First-principles data

DFT-PBE run on Ba3MoO6 (space group P21/c), compare: mixture finished: V_atom (PBE) = 17.17 Å^3/atom, GGA-PBE formation energy E_form = -2.556 eV per atom